DFT results

compound	space group	method	remark	highest zone-center phonon [cm-1]
monoclinic KGaTe2	C2/c	r²SCAN+rVV10	without LO-TO splitting	233
chalcopyrite CaGeN2	-	DFT (r2SCAN)	without LO-TO splitting	774